Simulation summary

Compound & Space group & Method & Remark & Phonon-limited electrical resistivity along a at 373 K [μΩ cm] & Phonon-limited electrical resistivity along b at 373 K [μΩ cm] & Phonon-limited electrical resistivity along c at 373 K [μΩ cm] & Average electrical resistivity over crystal directions at 373 K, phonon scattering only [μΩ cm] \\
\hline
ScPtGa & Pnma & RPBE + Boltzmann transport & the same calculation in r2SCAN missed its lab check & 29.5 & 37.9 & 58.8 & 38.8 \\